{"formula": "bare Cu(111) vs. AlN(0001), surface Al atoms ¾ NH₂-capped and ¼ NH₃-capped", "case": "initial uptake of HfCl4 with no inhibitor, precursor pressure of 10 Pa", "xc": "transition-state theory on rev-vdW-DF2//r²SCAN+rVV10 (no better than guessing on published processes)", "remark": "this method missed its lab check on sticking probabilities; first steps on ideal surfaces, not a film's selectivity; the limits are for a further step that takes 1 s or no time; this approach missed its lab check on selectivity", "minimum log10 ratio of the uptake rate on Cu(111) to that on AlN at 150 °C": -8.0, "minimum log10 ratio of the uptake rate on Cu(111) to that on AlN at 250 °C": -8.6, "minimum log10 ratio of the uptake rate on Cu(111) to that on AlN at 350 °C": -8.9, "upper bound of log_10(r_Cu(111)/r_AlN), r = uptake rate, at 150 °C": 0.8, "upper bound of log_10(r_Cu(111)/r_AlN), r = uptake rate, at 250 °C": 1.6, "upper bound of log_10(r_Cu(111)/r_AlN), r = uptake rate, at 350 °C": 2.1}